DFT results

Pt3Al in P4/mbm, Sn substituting for Al, 1 in 8
functional: MACE-MPA-0 (machine-learned potential)
substitutional energy: 1.56 eV

BaRhF6 in R-3m, point defect S_{F}, on 1 of 18 sublattice sites
functional: DFT-r2SCAN
remark: doubtful: the reference from which the result counts may be unsound
substitutional energy: 3.20 eV

Ta3Al2C in P4132, point defect Sn_{Al}, on 1 of 8 sublattice sites
functional: DFT-HSE06
remark: doubtful: it includes the strain energy of another functional's geometry
substitutional energy: 1.39 eV

D019 Fe3Ga, point defect Mn_{Fe}, on 1 of 18 sublattice sites
functional: optPBE-vdW
remark: doubtful: it includes the strain energy of another functional's geometry
substitutional energy: 0.42 eV

TiTa2Si2 in P4/mbm, point defect Sb_{Si}, on 1 of 12 sublattice sites
functional: DFT-PBEsol
substitutional energy: 2.67 eV

Zr3Ti3NbN7 in Cm, point defect H_{N} (site 1 of 7), on 1 of 21 sublattice sites
functional: r2SCAN+rVV10
substitutional energy: 2.92 eV

stannite Cu2CoGeS4, point defect Ga_{Ge}, on 1 of 4 sublattice sites
functional: MACE-MPA-0+D3(BJ) (machine-learned potential)
remark: not the ground state
substitutional energy: -0.78 eV

ZrSnS3Se in P3m1, point defect Sb_{Sn} (site 1 of 2), on 1 of 6 sublattice sites
functional: rev-vdW-DF2
substitutional energy: 0.90 eV

Ga6N3P2As in Pm, point defect Cd_{Ga} (site 4 of 6), on 1 of 12 sublattice sites
functional: DFT-PBEsol
substitutional energy: 1.51 eV

CdHg3SeTe3 in R3m, point defect Br_{Se}, on 1 of 4 sublattice sites
functional: PET-OMat-S+D3(BJ) (machine-learned potential)
substitutional energy: -0.64 eV

BaSrMgTaO6 in F-43m, point defect Zr_{Sr}, on 1 of 4 sublattice sites
functional: SCAN+rVV10
remark: doubtful: it includes the strain energy of another functional's geometry
substitutional energy: -4.06 eV

L12 Ni3Ge, point defect Mo_{Ge}, on 1 of 8 sublattice sites
functional: DFT (LDA)
remark: doubtful: it includes the strain energy of another functional's geometry
substitutional energy: 1.27 eV

Ni2AuCuSn4 in P-3m1, point defect Zn_{Sn} (next to 3 Cu and 3 Ni), on 1 of 16 sublattice sites
functional: DFT-PBEsol
substitutional energy: 0.80 eV

SrAg2Si2 in I4/mmm, point defect Ba_{Sr}, on 1 of 5 sublattice sites
functional: DFT-r2SCAN
substitutional energy: 0.28 eV

lithium niobite (LiNbO2), point defect Ni_{Nb}, on 1 of 8 sublattice sites
functional: DFT-HSE06
remark: doubtful: it includes the strain energy of another functional's geometry
substitutional energy: 4.01 eV

Ti3Mn8Al in P3m1, V substituting for Ti (next to 3 Al, 12 Mn and 1 Ti), 1 in 9
functional: DFT-HSE06
remark: doubtful: the cells may differ in a second way, such as a distortion that only some of them made, so their differences needn't come from the stated change
substitutional energy: 0.35 eV

BaW4O12 in Im-3m, Ti substituting for W, 1 in 8
functional: r2SCAN+SOC
remark: doubtful
substitutional energy: -2.09 eV

La2AgCu in Pmn21, Pt substituting for Ag, 1 in 8
functional: SG4
remark: doubtful: it includes the strain energy of another functional's geometry
substitutional energy: -1.93 eV

Pt3NiCuAl3 in R3, point defect Pd_{Ni}, on 1 of 4 sublattice sites
functional: SevenNet-l3i5 (machine-learned potential)
substitutional energy: -0.46 eV

HfRh6Ge3P in P-6m2, point defect Sn_{Ge}, on 1 of 9 sublattice sites
functional: r2SCAN+rVV10
remark: doubtful: it includes the strain energy of another functional's geometry
substitutional energy: 0.73 eV

Cu2SiSe4 in I-42m, point defect S_{Se}, on 1 of 20 sublattice sites
functional: PET-OMat-S (machine-learned potential)
substitutional energy: -0.20 eV

Sc3S4 in P-1, point defect P_{S} (4-fold site), on 1 of 16 sublattice sites
functional: DFT (LDA)
remark: doubtful: it includes the strain energy of another functional's geometry
substitutional energy: 2.10 eV

Sc3In5 in Cmmm, point defect Ga_{In} (site 3 of 3), on 1 of 20 sublattice sites
functional: DFT-HSE06
substitutional energy: -0.02 eV

HfPd6Al in P4/mmm, point defect Zn_{Pd} (next to 4 Hf and 8 Pd), on 1 of 24 sublattice sites
functional: r2SCAN+rVV10
remark: doubtful
substitutional energy: -0.10 eV

La3NbO7 in Cmcm, Ir substituting for Nb, 1 in 4
functional: DFT-PBEsol
substitutional energy: 7.59 eV

Ti2MoSi2 in P4/mbm, point defect W_{Mo}, on 1 of 6 sublattice sites
functional: DFT-PBEsol
substitutional energy: 0.22 eV

VNiP in P-62m, point defect Fe_{Ni}, on 1 of 9 sublattice sites
functional: OFR2
remark: doubtful: it includes the strain energy of another functional's geometry
substitutional energy: 0.11 eV

Y2Pt2Sn in P4/mbm, point defect Ni_{Pt}, on 1 of 12 sublattice sites
functional: DFT-PBEsol
substitutional energy: 1.31 eV

HfSnTe4 in Cmc21, point defect Sb_{Te} (site 4 of 4), on 1 of 24 sublattice sites
functional: r2SCAN+D3(BJ)
substitutional energy: 0.91 eV

InGaSTe in Pm, Bi substituting for Te (4-fold site), 1 in 8
functional: DFT-PBEsol
substitutional energy: 1.12 eV

Nb3N in Pnma, point defect Zr_{Nb} (14-fold site), on 1 of 24 sublattice sites
functional: N12
remark: doubtful: it includes the strain energy of another functional's geometry
substitutional energy: -0.28 eV

MnAl2Si in P63/mmc, Sn substituting for Al, 1 in 16
functional: MACE-MPA-0 (machine-learned potential)
substitutional energy: 1.39 eV